Simulation summary

According to SCAN, As2 Hf1 Ti2 Zr1 (No. 63) has a N(E) within ~0.4 eV of EF of 0.539 states/eV per atom.
According to DFT-r2SCAN, a neutral vacancy on the As sublattice in As1 Au1 Pd5 (No. 123) (cell size N_atoms = 28) has a N(E) within ~0.4 eV of EF of 0.690 states/eV per atom.